Calculated properties

## gaseous SnCl3(OAc)⁻, doublet, anion of: (acetato)trichlorotin
ωB97X-D3(BJ) results
smallest Cl-Sn-O angle: 85 degrees
largest Cl-Sn-O angle: 147 degrees
O-Sn-O angle: 54 degrees